Simulation summary

We ran r2SCAN meta-GGA on Mn₄AuGeC₂ (P6̄m2, No. 187) and found that its number of electrons in occupied 4p states per Ge atom is 2.9, its mean energy of the filled germanium 4p states measured from the Fermi level is -4.52 eV, its number of electrons in occupied 2p states per C atom is 3.4 and its mean energy of the filled carbon 2p states measured from the Fermi level is -5.35 eV.

We ran r²SCAN+rVV10 on Tl2HBr3 (C2/c) and found that its effective electron mass at 5° to the a direction is 0.32 m_e, its electron m* at 5° relative to the a–b plane normal is 0.39 m_e and its m_e* along b is 1.3 m_e.